reaction SiH3CH3* → CH3* + SiH3* on Si-terminated Mo3Si(110) precovered with 7.4 CH3 per nm², surface cell area 1.35 nm²
functional: harmonic transition-state theory on RPBE//rev-vdW-DF2
remark: the layer has a lower arrangement that the search missed; the layer rearranges into a higher form than its reference, and a lower one may exist
decadic logarithm of the reactive sticking coefficient at 300 °C in the absence of blocking by the layer: -23.9

Si3Ge (P-4m2) with Sb on 1.56% of the Ge sites (1.9×10²⁰ cm⁻³), ordered alloy, periodic array of neutral dopants, at the undoped r2SCAN lattice, no spin-orbit coupling
functional: LAK on r²SCAN geometries
remark: the same calculation in HSE06 missed its lab check; the sampled k-points may miss some valleys
Fermi energy referenced to the VBM: 1.107 eV
electron optical mass: 0.444 mₑ
plasma energy Ep without background dielectric screening: 0.765 eV

nitrogen in-diffusion at Nb(110), N coverage 1.6 atoms/nm², from the most stable surface site to the most stable subsurface site up to 2.15 Å deep
functional: r²SCAN+rVV10 on rescaled rev-vdW-DF2 geometries
remark: the same calculation in rev-vdW-DF2 missed its lab check
overall electronic energy barrier (w/o ZPVE): 1.28 eV

GaN, O_{N}-Li_{Ga} complex, N↑ − N↓ equivalent to 1 μB at q = 0 and 0 μB at q = -1
functional: DD-r²SCAN
remark: such values missed their lab check
vertical emission energy for radiative capture of an electron by the defect in charge state 0: 1.81 eV
vertical optical ionization energy, hole to the valence band, initial charge state 0: 1.88 eV

ZrO₂:Ho (Pca2₁, 6.25% cation-site substitution, 1.56% of O sites vacant for charge balance), zero stress, one Zr₃₀Ho₂O₆₃ special quasirandom structure (SQS)
functional: r²SCAN+rVV10
effective coordination number around Ho: 6.4
average bond length of Ho: 2.262 Å
effective coordination number around Zr: 6.6
average bond length of Zr: 2.144 Å
effective coordination number around O: 3.4
average bond length of O: 2.148 Å

ZnO, point defect Sb_{Zn}, N↑ − N↓ equivalent to 1 μB at q = +2 and 0 μB at q = +1
functional: DD-r²SCAN
remark: one charge is never the lowest (negative U); such values missed their lab check
E_rel (q = +2, from the q = +1 geometry): 0.93 eV
S (q = +2, from the q = +1 geometry): 33
effective phonon energy at charge +2, +2/+1 configuration coordinate: 24 meV
E_rel (q = +1, from the q = +2 geometry): 0.81 eV
S (q = +1, from the q = +2 geometry): 25
effective phonon energy at charge +1, +2/+1 configuration coordinate: 27 meV

glassy In₂O₃, O atom (bonded to 3 In; 3.07 Å from the defect) at an O vacancy with one H 2.6 Å away (charge -1; as H on metal; the missing O was bonded to 4 In; the metals nearest to the vacant site are In at 1.8 Å, In at 2.1 Å, In at 2.3 Å, In at 3.0 Å and In at 3.9 Å)
functional: r²SCAN
remark: not checked against measurements; a learned potential made the glass; it may ionize in a larger cell; metals trap two of the electrons, and in HSE06 such forms are almost never as stable as charge +1; without the cell's charged background, about 0.2 eV higher per unit of positive charge; with the core hole its sign may differ
O 1s XPS binding energy shift (initial-state approximation) referenced to the mean of all O sites in the defect-free film: -0.50 eV
ΔEB(O 1s, initial state) with respect to the same site in the defect-free cell: 0.19 eV

hexagonal Ti (space group P6₃/mmc, no. 194), cleavage fracture on (112̄0) planes
functional: r²SCAN
remark: this method missed its lab check; a lower magnetic state may have been missed; in r2SCAN the structure is unstable, or nearly so, even before it's strained; r2SCAN probably overstates the clean faces' magnetism; leaves out plastic flow and lattice trapping
Griffith fracture toughness K_Ic (min. over crack front orientations): 0.78 MPa m^0.5
maximum Griffith mode-I fracture toughness over crack-front directions: 0.80 MPa m^0.5